Calculated properties

rock-salt MgO, substitutional Li impurity at the Mg site paired with a substitutional N impurity at the O site, charge 0, spin 1, about C2v symmetry, nucleus: Mg with 5 O at 2.03 to 2.12 Å and 1 N at 2.19 Å, 2.19 Å from the atom with the most spin, mean of 4 alike / r²SCAN on HSE06 geometries (remark: the sign means little, as η is near 1) / ²⁵Mg nuclear quadrupole coupling constant: 1.10 MHz
wurtzite ZnO [P63mc, no. 186], substitutional Mg impurity at the Zn site paired with a substitutional Sn impurity at the Zn site, charge +1, spin 1/2, about Cs symmetry, nucleus: Mg with 4 O at 1.94 to 2.02 Å, part of the defect, 3.3 Å from the atom with the most spin / DD-PBE0 on HSE06 geometries (remark: probably depends on the cell's size) / ²⁵Mg nuclear quadrupole coupling constant: 7.80 MHz / net spin within the atom's Voronoi cell: 0.006 electrons
4H-SiC, substitutional B impurity at the C site paired with a substitutional Mg impurity at the Si site, 4H polytype, charge 0, spin 1/2, on the hexagonal site of Si and the quasi-cubic site of C, about C1 symmetry, nucleus: Mg with 3 C at 2.05 to 2.15 Å and 1 B at 2.29 Å, part of the defect, 2.15 Å from the atom with the most spin / DD-PBE0 on HSE06 geometries (remark: this charge is never the stable one) / ²⁵Mg nuclear quadrupole coupling constant: -20.7 MHz / net spin within the atom's Voronoi cell: 0.037 electrons